First-principles data

Formula; Space group; Theory; Result
HfAlCuS₄; Imma; r2SCAN meta-GGA; "elastic tensor component C44 49.8 GPa; elastic tensor component C55 56.8 GPa; elastic tensor component C66 27.8 GPa"
In₈ZnAg₃; Pm3̄m; r2SCAN meta-GGA; "elastic tensor component C11 68.0 GPa; elastic tensor component C12 45.3 GPa; elastic tensor component C44 21.7 GPa"
C₁₆H₁₂N₂O; P1; r2SCAN+rVV10; "elastic tensor component C45 1.7 GPa; elastic tensor component C46 -1.1 GPa; elastic tensor component C56 0.3 GPa"
RhNbSi; Pnma; r2SCAN meta-GGA; "elastic tensor component C11 374 GPa; elastic tensor component C12 185 GPa; elastic tensor component C13 143 GPa; elastic tensor component C22 344 GPa; elastic tensor component C23 178 GPa; elastic tensor component C33 424 GPa"